{"compound": "TiNb2Ba3O9", "space_group": "P-3m1", "method": "MACE-MPA-0 (machine-learned potential)", "single-crystal elastic constant C44 [GPa]": 82.68, "Poisson's ratio (Voigt–Reuss–Hill average)": 0.277, "polycrystalline longitudinal sound velocity [km/s]": 6.434, "transverse sound velocity vt of the polycrystalline aggregate [km/s]": 3.575, "Debye temperature from elastic constants [K]": 492.2}
{"compound": "HgCdSTe", "space_group": "P3m1", "method": "Stillinger-Weber (force field)", "single-crystal elastic constant C44 [GPa]": 21.16, "Poisson's ratio (Voigt–Reuss–Hill average)": 0.308, "polycrystalline longitudinal sound velocity [km/s]": 3.350, "transverse sound velocity vt of the polycrystalline aggregate [km/s]": 1.764, "Debye temperature from elastic constants [K]": 191.2}
{"compound": "Y2AsPO6", "space_group": "R3m", "method": "MACE-MPA-0+D3(BJ) (machine-learned potential)", "single-crystal elastic constant C44 [GPa]": 19.89, "Poisson's ratio (Voigt–Reuss–Hill average)": 0.388, "polycrystalline longitudinal sound velocity [km/s]": 5.296, "transverse sound velocity vt of the polycrystalline aggregate [km/s]": 2.262, "Debye temperature from elastic constants [K]": 294.4}
{"compound": "CrBaF6", "space_group": "Fm-3m", "method": "GGA-PBEsol", "single-crystal elastic constant C44 [GPa]": 4.84, "highest spin moment of any atom [μB]": 1.685, "Poisson's ratio (Voigt–Reuss–Hill average)": 0.348}
{"compound": "Fe4LaCaSi4", "space_group": "P4/mmm", "system": "lattice parameters set to CaLaFe4Ge4 values", "method": "SevenNet-0 (machine-learned potential)", "single-crystal elastic constant C44 [GPa]": 27.44, "Poisson's ratio (Voigt–Reuss–Hill average)": 0.234, "polycrystalline longitudinal sound velocity [km/s]": 4.091, "transverse sound velocity vt of the polycrystalline aggregate [km/s]": 2.409, "Debye temperature from elastic constants [K]": 305.9}
{"compound": "titanium", "space_group": "Pm-3n", "method": "HSE", "single-crystal elastic constant C44 [GPa]": 14.63, "highest spin moment of any atom [μB]": 1.083, "Poisson's ratio (Voigt–Reuss–Hill average)": 0.366, "polycrystalline longitudinal sound velocity [km/s]": 5.638, "transverse sound velocity vt of the polycrystalline aggregate [km/s]": 2.592, "Debye temperature from elastic constants [K]": 332.0, "experimental value": "Ti (P63/mmc): longitudinal speed of sound 6000 m/s, or 6 km/s (293 K); Ti (hcp, P63/mmc): Debye temperature 426 K (0 K, calorimetric); Ti (phase not stated): transverse speed of sound 3125 m/s (polycrystal, 293 K, isotropic, unbounded solid); Ti (α hcp, P63/mmc): Poisson's ratio 0.32"}
{"compound": "ZnHgMgS3", "space_group": "P3m1", "method": "PET-MAD-S 1.6+D3(BJ) (machine-learned potential)", "single-crystal elastic constant C44 [GPa]": 16.51, "Poisson's ratio (Voigt–Reuss–Hill average)": 0.358, "polycrystalline longitudinal sound velocity [km/s]": 4.349, "transverse sound velocity vt of the polycrystalline aggregate [km/s]": 2.043, "Debye temperature from elastic constants [K]": 243.1}
{"compound": "AlAuGeSe4", "space_group": "I-4", "system": "lattice parameters set to AuAlSiSe4 values", "method": "MACE-MPA-0 (machine-learned potential)", "single-crystal elastic constant C44 [GPa]": 19.91, "Poisson's ratio (Voigt–Reuss–Hill average)": 0.337, "polycrystalline longitudinal sound velocity [km/s]": 3.221, "transverse sound velocity vt of the polycrystalline aggregate [km/s]": 1.597, "Debye temperature from elastic constants [K]": 182.6}
{"compound": "Ge3H12AlN", "space_group": "R3m", "method": "rVV10", "single-crystal elastic constant C44 [GPa]": 5.26}
{"compound": "Zn3MgSe2Te2", "space_group": "P3m1", "method": "PET-OMat-S (machine-learned potential)", "single-crystal elastic constant C44 [GPa]": 11.07, "Poisson's ratio (Voigt–Reuss–Hill average)": 0.338, "polycrystalline longitudinal sound velocity [km/s]": 3.696, "transverse sound velocity vt of the polycrystalline aggregate [km/s]": 1.828, "Debye temperature from elastic constants [K]": 202.0}
{"compound": "Pd5NbSi", "space_group": "P4/mmm", "method": "PET-OMat-S (machine-learned potential)", "single-crystal elastic constant C44 [GPa]": 71.04, "Poisson's ratio (Voigt–Reuss–Hill average)": 0.350, "polycrystalline longitudinal sound velocity [km/s]": 5.014, "transverse sound velocity vt of the polycrystalline aggregate [km/s]": 2.410, "Debye temperature from elastic constants [K]": 322.9}
{"compound": "Sr2ZnBN3", "space_group": "P4/mmm", "method": "MACE-MPA-0 (machine-learned potential)", "single-crystal elastic constant C44 [GPa]": 0.98, "Poisson's ratio (Voigt–Reuss–Hill average)": 0.435}
{"compound": "MnCoPd2Cu8", "space_group": "I4mm", "method": "MACE-MPA-0 (machine-learned potential)", "single-crystal elastic constant C44 [GPa]": 88.26, "Poisson's ratio (Voigt–Reuss–Hill average)": 0.327, "polycrystalline longitudinal sound velocity [km/s]": 4.750, "transverse sound velocity vt of the polycrystalline aggregate [km/s]": 2.410, "Debye temperature from elastic constants [K]": 344.3}
{"compound": "Zn4CuBa5", "space_group": "P4/mmm", "method": "PET-MAD-S 1.6 (machine-learned potential)", "single-crystal elastic constant C44 [GPa]": 15.03, "Poisson's ratio (Voigt–Reuss–Hill average)": 0.248, "polycrystalline longitudinal sound velocity [km/s]": 2.924, "transverse sound velocity vt of the polycrystalline aggregate [km/s]": 1.693, "Debye temperature from elastic constants [K]": 174.6}
{"compound": "Nb3TeCl7", "space_group": "P3m1", "method": "SevenNet-l3i5+D3(BJ) (machine-learned potential)", "single-crystal elastic constant C44 [GPa]": 2.54, "Poisson's ratio (Voigt–Reuss–Hill average)": 0.289}
{"compound": "Ni9Co2Mn", "space_group": "P4/mmm", "method": "MEAM (force field)", "single-crystal elastic constant C44 [GPa]": 116.1, "Poisson's ratio (Voigt–Reuss–Hill average)": 0.303, "polycrystalline longitudinal sound velocity [km/s]": 5.891, "transverse sound velocity vt of the polycrystalline aggregate [km/s]": 3.133, "Debye temperature from elastic constants [K]": 467.4}
{"compound": "IrRhBaSi2", "space_group": "I-4m2", "method": "PET-OMat-S (machine-learned potential)", "single-crystal elastic constant C44 [GPa]": 45.07, "Poisson's ratio (Voigt–Reuss–Hill average)": 0.217, "polycrystalline longitudinal sound velocity [km/s]": 4.129, "transverse sound velocity vt of the polycrystalline aggregate [km/s]": 2.483, "Debye temperature from elastic constants [K]": 296.5}
{"compound": "L12 Pd3Ti", "method": "BLYP", "single-crystal elastic constant C44 [GPa]": 85.54, "Poisson's ratio (Voigt–Reuss–Hill average)": 0.300, "polycrystalline longitudinal sound velocity [km/s]": 5.098, "transverse sound velocity vt of the polycrystalline aggregate [km/s]": 2.722, "Debye temperature from elastic constants [K]": 360.0}
{"compound": "RuCoGe2Si2", "space_group": "R-3m", "method": "SevenNet-l3i5 (machine-learned potential)", "single-crystal elastic constant C44 [GPa]": 46.16, "Poisson's ratio (Voigt–Reuss–Hill average)": 0.425, "polycrystalline longitudinal sound velocity [km/s]": 5.041, "transverse sound velocity vt of the polycrystalline aggregate [km/s]": 1.824, "Debye temperature from elastic constants [K]": 251.3}
{"compound": "Sn2TiZrSe2", "space_group": "P4mm", "method": "PET-MAD-S 1.6 (machine-learned potential)", "single-crystal elastic constant C44 [GPa]": 28.99, "Poisson's ratio (Voigt–Reuss–Hill average)": 0.309}
{"compound": "PbZn2Au", "space_group": "P4/mmm", "method": "GGA-PBEsol", "single-crystal elastic constant C44 [GPa]": -1.08}
{"compound": "CuMg2", "space_group": "Fm-3m", "method": "LDA", "single-crystal elastic constant C44 [GPa]": 4.22, "Poisson's ratio (Voigt–Reuss–Hill average)": 0.404, "polycrystalline longitudinal sound velocity [km/s]": 4.333, "transverse sound velocity vt of the polycrystalline aggregate [km/s]": 1.743, "Debye temperature from elastic constants [K]": 219.3}
{"compound": "Cr2AgScO8", "space_group": "I-4m2", "method": "MACE-MPA-0 (machine-learned potential)", "single-crystal elastic constant C44 [GPa]": 6.61, "Poisson's ratio (Voigt–Reuss–Hill average)": 0.415, "polycrystalline longitudinal sound velocity [km/s]": 5.166, "transverse sound velocity vt of the polycrystalline aggregate [km/s]": 1.965, "Debye temperature from elastic constants [K]": 281.9}
{"compound": "AlZr4SiC2", "space_group": "P-6m2", "method": "SevenNet-l3i5 (machine-learned potential)", "single-crystal elastic constant C44 [GPa]": 81.70, "Poisson's ratio (Voigt–Reuss–Hill average)": 0.274, "polycrystalline longitudinal sound velocity [km/s]": 6.472, "transverse sound velocity vt of the polycrystalline aggregate [km/s]": 3.610, "Debye temperature from elastic constants [K]": 465.4}
{"compound": "In2CO", "space_group": "R-3m", "method": "MACE-MPA-0 (machine-learned potential)", "single-crystal elastic constant C44 [GPa]": 17.79, "Poisson's ratio (Voigt–Reuss–Hill average)": 0.394, "polycrystalline longitudinal sound velocity [km/s]": 4.652, "transverse sound velocity vt of the polycrystalline aggregate [km/s]": 1.948, "Debye temperature from elastic constants [K]": 263.4}
{"compound": "Na6PNbS8", "space_group": "P-4m2", "method": "SevenNet-l3i5 (machine-learned potential)", "single-crystal elastic constant C44 [GPa]": 0.82, "Poisson's ratio (Voigt–Reuss–Hill average)": 0.345}
{"compound": "PbBiPO6", "space_group": "P312", "system": "on the lattice of BaBiPO6", "method": "SevenNet-0 (machine-learned potential)", "single-crystal elastic constant C44 [GPa]": 15.35, "Poisson's ratio (Voigt–Reuss–Hill average)": 0.334, "polycrystalline longitudinal sound velocity [km/s]": 3.937, "transverse sound velocity vt of the polycrystalline aggregate [km/s]": 1.966, "Debye temperature from elastic constants [K]": 265.5}
{"compound": "Al5Co2Ru3", "space_group": "R-3m", "method": "PET-OMat-S (machine-learned potential)", "single-crystal elastic constant C44 [GPa]": 98.01, "Poisson's ratio (Voigt–Reuss–Hill average)": 0.262, "polycrystalline longitudinal sound velocity [km/s]": 6.740, "transverse sound velocity vt of the polycrystalline aggregate [km/s]": 3.831, "Debye temperature from elastic constants [K]": 541.3}
{"compound": "TiTa4Re5", "space_group": "P4/mmm", "system": "on the lattice of TiTa4Mn5", "method": "PET-OMat-S (machine-learned potential)", "single-crystal elastic constant C44 [GPa]": 187.4, "Poisson's ratio (Voigt–Reuss–Hill average)": 0.318, "polycrystalline longitudinal sound velocity [km/s]": 6.022, "transverse sound velocity vt of the polycrystalline aggregate [km/s]": 3.112, "Debye temperature from elastic constants [K]": 428.9}
{"compound": "AgCu5", "space_group": "P-62m", "method": "PET-MAD-S 1.6 (machine-learned potential)", "single-crystal elastic constant C44 [GPa]": 37.90, "Poisson's ratio (Voigt–Reuss–Hill average)": 0.348, "polycrystalline longitudinal sound velocity [km/s]": 4.431, "transverse sound velocity vt of the polycrystalline aggregate [km/s]": 2.137, "Debye temperature from elastic constants [K]": 308.2}
{"compound": "ordered In0.8Ga0.2N", "space_group": "I4/m", "method": "GFN1-xTB (tight binding)", "single-crystal elastic constant C44 [GPa]": 50.98, "Poisson's ratio (Voigt–Reuss–Hill average)": 0.254, "polycrystalline longitudinal sound velocity [km/s]": 5.376, "transverse sound velocity vt of the polycrystalline aggregate [km/s]": 3.089, "Debye temperature from elastic constants [K]": 427.8}
{"compound": "In3P2As", "space_group": "P-4m2", "system": "P-4m2 configuration, 44% heteroatomic pairs", "method": "GFN1-xTB (tight binding)", "single-crystal elastic constant C44 [GPa]": 24.25, "Poisson's ratio (Voigt–Reuss–Hill average)": 0.359, "empirically estimated Vickers hardness [GPa]": 2.941, "polycrystalline longitudinal sound velocity [km/s]": 4.238, "transverse sound velocity vt of the polycrystalline aggregate [km/s]": 1.988, "Debye temperature from elastic constants [K]": 222.0}